DFT results

Task: estimate the HSE06 result for AgSb (Fm-3m).
Answer: calculated band gap Eg 0.00 eV

Task: estimate the HISS result for D019 Fe3Sn (P63/mmc) (+5.4% shear strain between [11-20] and [0001]).
Answer: calculated band gap Eg 0.00 eV

Q: What does PBEsol give for LiInSe2 (I-42d) (cell parameters taken from LiGaSe2)?
A: The calculated band gap Eg is 1.72 eV.
When unstrained LiInSe2 (orthorhombic, Pna21) is measured, the band gap is 2.86 eV (direct).

Q: What does HISS give for Ga6N2P3As (P3m1) ((0001) in-plane biaxial strain of +3%)?
A: The calculated band gap Eg is 0.00 eV.

Q: What does N12-SX give for Ga7P4As3 (R3m)?
A: The calculated band gap Eg is 2.14 eV.

Task: estimate the RS-DDH result for Sr2CdI6 (P-31m) (P = 1.5 GPa).
Answer: calculated band gap Eg 3.92 eV

Q: What does LDA+U give for HgZnSSe (R3m) ((0001) in-plane biaxial strain of -1%)?
A: The calculated band gap Eg is 0.00 eV.

Q: What does HISS give for ZrAgCu4 (F-43m)?
A: The calculated band gap Eg is 0.00 eV.